DFT results

- ZrN (Fm-3m, cubic), Al impurity, chemical-potential range limited by precipitation of the pure elements or by vacancies forming spontaneously, without other compounds as competing phases: PBEsol on r2SCAN geometries (remark: not checked against measurements) equilibrium activation energy of diffusion as an interstitial, from its most stable site (Zr-rich) 8.31 eV, equilibrium activation energy of diffusion as an interstitial, from its most stable site (N-rich) 11.29 eV